First-principles data

We ran r2SCAN on Hf2InN in R-3m (remark: metallic, and in good metals electrons carry most of the heat) and found that its electronic thermal conductivity κe at room temperature estimated using the Wiedemann-Franz law is 31 W/m-K, its K/μ is 1.78, its compressional wave velocity is 4.70 km/s, its shear-wave speed cs is 2.66 km/s, its vm is 2.96 km/s, its θ_Debye is 345 K and its minimum lattice thermal conductivity κ_min is 0.85 W/m-K.
When orthorhombic Al2 Cu3 La1 in Cmcm is calculated with r2SCAN, the ⟨q_Bader⟩(La) is 1.51 e, the ⟨q_Bader⟩(Cu) is -1.38 e and the ⟨q_Bader⟩(Al) is 1.31 e.
We ran r2SCAN on hexagonal Al3 Au2 Cu1 Hf3 in P6̄2m and found that its ΔHf is -0.55 eV/atom.
When triclinic C₁₄H₁₅NO₂S in P1̄ is calculated with r2SCAN+rVV10, the Vzz(N) is -9.94 ×10²¹ V/m², the asymmetry parameter η of the N EFG tensor is 0.30, the magnitude of e²qQ/h at the N site is 4.91 MHz, the frequency of the uppermost N NQR line is 4.06 MHz, the Vzz(S) is 3.25 ×10²¹ V/m² and the asymmetry parameter η of the S EFG tensor is 0.38.
When triclinic C₁₂H₁₄O₂ in P1̄ is calculated with r2SCAN+rVV10, the average Bader volume per C atom is 9.9 Å3, the average Bader volume per H atom is 6.1 Å3 and the average Bader volume per O atom is 15.9 Å3.
When Ti4V2Si3C3 in C2/c is calculated with r2SCAN, the number of electrons in occupied 2p states per C atom is 3.3 and the occupied C 2p band center relative to the Fermi level is -3.98 eV.
When rhombohedral Ag3 Mn1 S8 Sc3 in R3̄m is calculated with r2SCAN, the compression modulus is 69 GPa.
When tetragonal Au3 Ba2 In4 Sn1 in P4̄m2 is calculated with r2SCAN, the ΔHf is -0.61 eV/atom.
We ran r2SCAN+rVV10 shifted to the HSE06 gap on orthorhombic Bi1 Ga1 S3 in Ama2 and found that its n(0) is 2.72, its ion-clamped dielectric constant is 7.39, its real refractive index (589 nm) is 2.97, its static electronic birefringence is 0.046, its birefringence (λ = 589 nm) is 0.056 and its energy at which direct absorption first reaches 1 per micrometre is 2.70 eV.
When monoclinic Ba1 K1 S4 V1 in P2₁/m is calculated with r2SCAN+rVV10, the distance between the nearest vanadium and sulfur atoms is 2.13 angstrom, the distance between the nearest barium and sulfur atoms is 3.12 angstrom and the distance between the nearest potassium and sulfur atoms is 3.25 angstrom.
When triclinic C₃H₆N₁₄O₂ in P1̄ is calculated with r2SCAN+rVV10, the conduction-band effective mass at 10° from the a axis is 4.8 m_0, the effective mass mn* for electrons 13° away from [011] is 20 m_0 and the effective mass mn* for electrons 18° away from [011̄] is 28 m_0.
When Rb2IrH7 in C2/c is calculated with r2SCAN, the E_hull is 8 meV per atom, the E_coh is 2.86 eV/atom, the ρ is 4.06 g/cc and the formation enthalpy with spin-orbit coupling is -0.364 eV/atom.
When Na2LiNpCl8 in P2/m is calculated with r2SCAN+U, the Vzz(Na) is 1.06 ×10²¹ V/m², the asymmetry parameter η of the Na EFG tensor is 0.30, the magnitude of e²qQ/h at the Na site is 2.66 MHz, the frequency of the uppermost Na NQR line is 1.35 MHz, the Vzz(Li) is -0.32 ×10²¹ V/m² and the asymmetry parameter η of the Li EFG tensor is 0.03.
When orthorhombic Cs1 H3 in Cmcm is calculated with r2SCAN, the energy offset between the first and second valence bands is 0.00 eV.
We ran r2SCAN on hexagonal Be2 Mn1 in P6₃/mmc and found that its Mn 3d projected DOS at the Fermi level (states/eV per Mn atom) is 0.40.
We ran r2SCAN on monoclinic Al3 Au4 Cu2 in C2/c and found that its Cu 3d projected DOS at the Fermi level (states/eV per Cu atom) is 0.074, its Au 5d projected DOS at the Fermi level (states/eV per Au atom) is 0.077 and its Al 3p projected DOS at the Fermi level (states/eV per Al atom) is 0.32.